Computed values

| Compound | Symmetry | Functional | e-ph coupling parameter for 0.05 doped holes per atom using the r²SCAN functional | ω_log (r2SCAN, 0.05 holes/atom) [meV] | Superconducting critical temperature T_c at a hole doping of 0.05 per atom (anisotropic theory, r2SCAN) [K] | Superconducting critical temperature T_c at a hole concentration of 0.05 per atom in r2SCAN [K] |
|---|---|---|---|---|---|---|
| B2 C6 Ca1 | Fmm2 | r2SCAN | 0.382 | 45.2 | 1.9 | 1.3 |
| stannite Cu2HgGeTe4 | I-42m | r2SCAN | 0.144 | 8.1 | 0.0 | 0.0 |
| Ag2 Ge1 Hg1 Se2 Te2 | C2 | r2SCAN | 0.473 | 4.4 | 0.4 | 0.4 |
| Cu2 Si1 Te3 | Cc | r2SCAN | 0.146 | 10.8 | 0.0 | 0.0 |